We ran DFT (r2SCAN) on LaNiPtAl5 in Imm2, #44 and found that its Re(ε) at 633 nm is 3.6 and its Im(ε) at 633 nm is 22.
When MgZrRhPd in F-43m is calculated with DFT (r2SCAN), the Re(ε) at 633 nm is 1.6 and the Im(ε) at 633 nm is 10.
When EuAg2Al3 in P6/mmm, #191 is calculated with DFT (r2SCAN), the Re(ε) at 633 nm is -6.1 and the Im(ε) at 633 nm is 28.
When Ca2Ni2Si in Fdd2, #43 is calculated with DFT (r2SCAN), the Re(ε) at 633 nm is -1.9 and the Im(ε) at 633 nm is 14.
When YbIr3B2 in P6/mmm, #191 is calculated with DFT (r2SCAN), the Re(ε) at 633 nm is 11 and the Im(ε) at 633 nm is 14.
When Nb2NiSe2S4 in C2/m, #12 is calculated with r2SCAN+rVV10, the Re(ε) at 633 nm is 10 and the Im(ε) at 633 nm is 9.5.
When CaLaNiO4 in I4mm, #107 is calculated with r2SCAN+U, the Re(ε) at 633 nm is 2.4 and the Im(ε) at 633 nm is 2.8.
When Tl4TeSe2 in Cmcm, #63 is calculated with r2SCAN+rVV10, the Re(ε) at 633 nm is 5.7 and the Im(ε) at 633 nm is 9.5.
When SrMgZnIn2 in I4mm, #107 is calculated with DFT (r2SCAN), the Re(ε) at 633 nm is -4.7 and the Im(ε) at 633 nm is 17.
When Cs2ScTe3 in Cmcm, #63 is calculated with r2SCAN+rVV10, the Re(ε) at 633 nm is 4.2 and the Im(ε) at 633 nm is 0.87.
When La5Ni2Pd5 in C2/m, #12 is calculated with DFT (r2SCAN), the Re(ε) at 633 nm is -1.7 and the Im(ε) at 633 nm is 18.
We ran DFT (r2SCAN) on Zr4Ti3Co2 in C2/m, #12 and found that its Re(ε) at 633 nm is -0.39 and its Im(ε) at 633 nm is 26.
We ran DFT (r2SCAN) on Nd3InC in Pm-3m and found that its Re(ε) at 633 nm is 8.3 and its Im(ε) at 633 nm is 20.
When TbAu2Al2 in P4/nmm, #129 is calculated with DFT (r2SCAN), the Re(ε) at 633 nm is -5.9 and the Im(ε) at 633 nm is 11.
When YPdAgSi2 in I-4m2, #119 is calculated with DFT (r2SCAN), the Re(ε) at 633 nm is -1.9 and the Im(ε) at 633 nm is 14.
When Y4CNS2 in P2/m, #10 is calculated with DFT (r2SCAN), the Re(ε) at 633 nm is 6.5 and the Im(ε) at 633 nm is 2.5.